According to r²SCAN-D4//ωB97X-D3(BJ), the gas-phase dissociative electron attachment e⁻ + CH2=CMeCOOMe → CH3C(CH2)CO⁻ + OCH3 (parent molecule: methyl methacrylate) (remark: not checked against measurements; a ground state's spin is unsure) has a thermochemical threshold Eth(0 K) of 3.66 eV.
At the LAK on r²SCAN geometries level, interstitial H (charge 0; as H on metal; nearest metals Zn at 1.8 Å, Zn at 2.1 Å, In at 2.6 Å, Zn at 2.8 Å and In at 3.1 Å) in amorphous InGaZnO4 quenched at 3 K/ps (remark: not checked against measurements; a learned potential made the glass; the structure isn't a minimum in HSE06; this form is never the stable one in HSE06) shows a standard deviation of the full EPR spectrum due to In, Ga and H hyperfine splittings of 20.6 mT, a square root of the second central moment of the full EPR spectrum due to In, Ga and H hyperfine interactions without the nucleus contributing most of 8.2 mT and a participation ratio P of the spin distribution (~170-atom cell, whole cell = 1) of 0.034.